Task: estimate the PBEsol+D3(BJ) result for CuAgIn5Sn in P4mm.
Answer: calculated bandgap energy 0.00 eV

Task: estimate the DFT (PBE) result for ScFePd in Imma (using the ScRuPd cell parameters).
Answer: calculated bandgap energy 0.00 eV